Simulation summary

formula, symmetry, case, theory, CBM effective mass [mₑ]
C7H4Cl2O, P21, +1.5% biaxial strain in the (001) plane, rVV10, 3.39